Calculated properties

According to HSE06 hybrid DFT, two H sitting in one O vacancy of amorphous In-Ga-Zn oxide having In:Ga:Zn = 1:1:4 (average over sites) (remark: a learned potential made the glass; not checked against measurements; a larger cell would probably lower r2SCAN's barrier at some sites) has a lowest activation energy E_a for forming H₂ from two metal–hydrogen bonds in one step (charge 0) of 1.64 eV.
According to HSE06 hybrid DFT, interstitial H in amorphous Ga-Zn-O with an Ga/Zn atomic ratio of 2/1 (average over sites) (remark: a learned potential made the glass; not checked against measurements; in r2SCAN it would probably ionise first at some sites) has a ΔE‡ of the lowest-barrier H hop among metals, defect charge -1 of 0.85 eV.
At the HSE06 hybrid DFT level, interstitial H in amorphous Ga-Zn-O with an Ga/Zn atomic ratio of 1/2 (averaged over 7 sites with the hydroxyl O coordinated by 1 Ga and 1 Zn) (remark: a learned potential made the glass; not checked against measurements) shows a minimum activation energy for a single proton jump to another O, charge state +1 of 0.68 eV.
According to HSE06 (relaxed in HSE06), H_i in low-density a-InGaZnO₄ (ρ = 5.53 g/cm³) (average over sites) (remark: a learned potential made the glass; not checked against measurements; in r2SCAN it would probably ionise first at some sites) has a ΔE‡ of the lowest-barrier H hop among metals, defect charge -1 of 0.91 eV.
At the DD-PBE0 level, H_i in a-In-Ga-Zn-O (In:Ga:Zn = 4:2:3) (average over sites) (remark: a learned potential made the glass; not checked against measurements; in r2SCAN it would probably ionise first at some sites) shows a ΔE‡ of the lowest-barrier H hop among metals, defect charge -1 of 0.78 eV.
At the r2SCAN meta-GGA level, interstitial H in amorphous In-Ga-Zn oxide (In:Ga:Zn = 3:1:2) (mean over sites) (remark: a learned potential made the glass; not checked against measurements; in r2SCAN it would probably ionise first at some sites) shows a ΔE‡ of the lowest-barrier H hop among metals, defect charge -1 of 0.83 eV.
According to HSE06 hybrid DFT, an O vacancy in amorphous Ga-Zn oxide (Ga:Zn = 1:1) (mean over sites) (remark: a learned potential made the glass; not checked against measurements) has a lowest single-hop vacancy migration barrier, charge +2 of 0.77 eV.
At the HSE06 hybrid DFT level, O-site vacancy in amorphous quaternary In–Ga–Zn–O, In:Ga:Zn = 1:1:2 (average of 4 sites, O surrounded by 2 In + 2 Zn) (remark: a learned potential made the glass; not checked against measurements) shows a lowest single-hop vacancy migration barrier, charge +2 of 0.86 eV.
According to HSE06 hybrid DFT, an O vacancy binding two H atoms in amorphous In-Ga-O (In:Ga = 1:2) (average over sites) (remark: a learned potential made the glass; not checked against measurements; a larger cell would probably lower r2SCAN's barrier at some sites) has a lowest activation energy E_a for forming H₂ from two metal–hydrogen bonds in one step (charge 0) of 1.91 eV and a lowest single-hop energy barrier to rearrangement of two cation-bound H into one cation-bound H and an OH group at net charge 0 of 1.30 eV.
According to HSE06 hybrid DFT, substitutional hydrogen on an oxygen site, H_O, in amorphous indium gallium zinc oxide (In:Ga:Zn = 5:1:6) (5-site average, local environment 2 In + 2 Zn) (remark: a learned potential made the glass; not checked against measurements; in r2SCAN it would probably ionise first at some sites) has a ΔE‡ of the lowest-barrier H hop among metals, defect charge +1 of 1.61 eV.
At the r2SCAN meta-GGA level, two H sitting in one O vacancy of amorphous In-Ga-Zn oxide having In:Ga:Zn = 1:2:1 (average over sites) (remark: a learned potential made the glass; not checked against measurements) shows a lowest single-hop energy barrier to rearrangement of two cation-bound H into one cation-bound H and an OH group at net charge 0 of 1.12 eV and a ΔE‡ of the lowest-barrier H hop among metals, defect charge 0 of 0.63 eV.
At the HISS level, interstitial H in amorphous In-Zn oxide (In:Zn = 1:5) (mean over sites) (remark: a learned potential made the glass; not checked against measurements) shows a minimum activation energy for a single proton jump to another O, charge state +1 of 0.71 eV.
At the HSE06 hybrid DFT level, an O vacancy holding one H in amorphous In-Ga-Zn oxide (In:Ga:Zn = 2:3:1) (mean over 3 sites with 1 In + 2 Ga + 1 Zn around the site) (remark: a learned potential made the glass; not checked against measurements; in r2SCAN it would probably ionise first at some sites) shows a lowest saddle-point energy relative to the metal-bound H state for a single hop to a hydroxyl, q = +1 of 1.77 eV and a ΔE‡ of the lowest-barrier H hop among metals, defect charge +1 of 0.90 eV.
According to DD-PBE0, an O vacancy binding two H atoms in amorphous In-Ga-O (In:Ga = 2:1) (average over sites) (remark: a learned potential made the glass; not checked against measurements; only 4 of 8 sites gave a value; in r2SCAN it would probably ionise first at some sites) has a lowest single-hop energy barrier to rearrangement of two cation-bound H into one cation-bound H and an OH group at net charge 0 of 1.34 eV.
According to HSE06 hybrid DFT, O-site vacancy in amorphous quaternary In–Ga–Zn–O, In:Ga:Zn = 2:1:3 (O-site coordination 1 In + 1 Ga + 2 Zn, mean of 4 sites) (remark: a learned potential made the glass; not checked against measurements) has a lowest single-hop vacancy migration barrier, charge +2 of 0.59 eV.
According to HISS, an O vacancy in amorphous In-Ga oxide (In:Ga = 1:1) (mean over sites) (remark: a learned potential made the glass; not checked against measurements) has a lowest single-hop vacancy migration barrier, charge +2 of 0.84 eV.
According to DD-PBE0, interstitial H in amorphous In-Ga-Zn oxide (In:Ga:Zn = 2:2:1) (mean over sites) (remark: a learned potential made the glass; not checked against measurements; only 11 of 32 sites gave a value; in r2SCAN it would probably ionise first at some sites; a larger cell would probably lower r2SCAN's barrier at most sites) has a lowest saddle-point energy relative to the metal-bound H state for a single hop to a hydroxyl, q = -1 of 1.26 eV.
According to HSE06 hybrid DFT, substitutional hydrogen on an oxygen site, H_O, in amorphous indium gallium zinc oxide (In:Ga:Zn = 2:1:1) (mean over 3 sites with 1 In + 1 Ga + 1 Zn around the site) (remark: a learned potential made the glass; not checked against measurements) has a lowest saddle-point energy relative to the metal-bound H state for a single hop to a hydroxyl, q = +1 of 1.50 eV.
At the HSE06 hybrid DFT level, interstitial H in amorphous Ga-Zn oxide (Ga:Zn = 1:5) (mean over 5 sites with 1 Ga + 2 Zn around the hydroxyl's O) (remark: a learned potential made the glass; not checked against measurements) shows a minimum activation energy for a single proton jump to another O, charge state +1 of 0.67 eV.
According to HSE06 hybrid DFT, two H sitting in one O vacancy of amorphous In-Ga-Zn oxide having In:Ga:Zn = 10:1:1 (average over sites) (remark: a learned potential made the glass; not checked against measurements; in r2SCAN it would probably ionise first at some sites; a larger cell would probably lower r2SCAN's barrier at most sites) has a lowest single-hop energy barrier to rearrangement of two cation-bound H into one cation-bound H and an OH group at net charge 0 of 1.46 eV.
At the HSE06 hybrid DFT level, interstitial H in amorphous In-Ga-O with an In/Ga atomic ratio of 1/5 (mean over 13 sites with 2 Ga around the hydroxyl's O) (remark: a learned potential made the glass; not checked against measurements) shows a minimum activation energy for a single proton jump to another O, charge state +1 of 0.75 eV.
According to HSE06 (relaxed in HSE06), an O vacancy in amorphous In-Ga-Zn oxide (In:Ga:Zn = 4:1:1) (mean over sites) (remark: a learned potential made the glass; not checked against measurements) has a lowest single-hop vacancy migration barrier, charge +2 of 0.58 eV.
According to HISS, interstitial H in amorphous In-Zn-O with an In/Zn atomic ratio of 1/3 (average over sites) (remark: a learned potential made the glass; not checked against measurements; only 7 of 28 sites gave a value; in r2SCAN it would probably ionise first at some sites; a larger cell would probably lower r2SCAN's barrier at most sites) has a lowest saddle-point energy relative to the metal-bound H state for a single hop to a hydroxyl, q = -1 of 1.25 eV.
At the HSE06 hybrid DFT level, H_i in a-In-Ga-Zn-O (In:Ga:Zn = 1:4:1) (averaged over 5 sites, each with 2 Ga neighbours) (remark: a learned potential made the glass; not checked against measurements; in r2SCAN it would probably ionise first at some sites; a larger cell would probably lower r2SCAN's barrier at some sites) shows a lowest saddle-point energy relative to the metal-bound H state for a single hop to a hydroxyl, q = -1 of 1.07 eV.
According to HSE06 hybrid DFT, oxygen vacancy in amorphous mixed In–Zn oxide, metal ratio In:Zn = 1:1 (average over sites) (remark: a learned potential made the glass; not checked against measurements) has a lowest single-hop vacancy migration barrier, charge +2 of 0.58 eV.
At the HSE06 (relaxed in HSE06) level, a substitutional H on an O site in amorphous indium zinc oxide (In/Zn = 2/1) (average over sites) (remark: a learned potential made the glass; not checked against measurements; in r2SCAN it would probably ionise first at some sites) shows a lowest saddle-point energy relative to the metal-bound H state for a single hop to a hydroxyl, q = +1 of 1.20 eV and a ΔE‡ of the lowest-barrier H hop among metals, defect charge +1 of 1.22 eV.
At the DD-PBE0 level, H_i in a-In-Ga-Zn-O (In:Ga:Zn = 1:3:6) (average over sites) (remark: a learned potential made the glass; not checked against measurements; only 16 of 32 sites gave a value; a larger cell would probably lower r2SCAN's barrier at some sites) shows a lowest saddle-point energy relative to the metal-bound H state for a single hop to a hydroxyl, q = -1 of 1.31 eV.
At the DD-PBE0 level, an O vacancy with two H inside, in non-crystalline In₂O₃ (average over sites) (remark: a learned potential made the glass; not checked against measurements; in r2SCAN it would probably ionise first at some sites) shows a lowest single-hop energy barrier to rearrangement of two cation-bound H into one cation-bound H and an OH group at net charge 0 of 1.21 eV and a ΔE‡ of the lowest-barrier H hop among metals, defect charge 0 of 0.70 eV.
According to HISS, an O vacancy holding one H in amorphous Ga2O3 (mean over sites) (remark: a learned potential made the glass; not checked against measurements) has a lowest saddle-point energy relative to the metal-bound H state for a single hop to a hydroxyl, q = +1 of 1.54 eV and a ΔE‡ of the lowest-barrier H hop among metals, defect charge +1 of 1.75 eV.